{"formula": "monoclinic GaPoBr", "sg": "P2₁/c, monoclinic", "case": "missing polonium atom", "xc": "r2SCAN+rVV10 with HSE06 band edges", "remark": "further charges may be stable", "transition level above valence band (+2/0) [eV]": 0.62, "transition level below conduction band (+2/0) [eV]": 1.58, "transition level above valence band (0/-2) [eV]": 1.74, "transition level below conduction band (0/-2) [eV]": 0.46}
{"formula": "tetragonal RhCrTi₂(100) surface", "sg": "P4/mmm, tetragonal", "case": "terminated by half a plane of Ti, with CrRh beneath", "xc": "r2SCAN meta-GGA", "surface energy [J/m2]": 2.50}
{"formula": "ilmenite-type zinc metastannate", "case": "missing tin atom", "xc": "r2SCAN with HSE06 band edges", "remark": "further charges may be stable", "transition level above valence band (+1/0) [eV]": 1.77, "transition level below conduction band (+1/0) [eV]": 1.59, "transition level above valence band (0/-2) [eV]": 2.18, "transition level below conduction band (0/-2) [eV]": 1.17, "transition level above valence band (-2/-3) [eV]": 2.40, "transition level below conduction band (-2/-3) [eV]": 0.96}
{"formula": "YAlF6", "sg": "Fm-3m", "case": "Zr on Y's site", "xc": "r2SCAN with HSE06 band edges", "zero phonon line (hole capture at charge 0) [eV]": 7.25, "relaxation energy (hole capture at charge 0) [eV]": 1.84, "mean phonon energy (hole capture at charge 0) [meV]": 70, "lower bound on the Huang Rhys factor (hole capture at charge 0)": 26.4, "classical barrier to nonradiative capture (hole capture at charge 0) [eV]": 3.97, "emission peak if radiative (hole capture at charge 0) [eV]": 5.41}